Computed values

## Cl-exchanged Ge(100)-(2×1):H (one H per dimer atom) with 3.1 H per nm² converted to Cl, 1.28 nm² surface cell
r²SCAN+rVV10 results
mean Bader charge per added chlorine atom bonded to 1 Ge: -0.55 e
r(Cl-Ge), average bond length for added Cl atoms bonded to 1 Ge: 2.177 Å

## initially unpassivated silver (111) surface with oxygen adsorbed to an areal density of 13.9 atoms/nm², 0.86 nm² surface cell
r²SCAN+rVV10 results
remark: a rebuilt layer, which a real surface needn't reach
mean Bader charge per added oxygen atom bonded to 4 Ag: -0.99 e
r(O-Ag), average bond length for added O atoms bonded to 4 Ag: 2.171 Å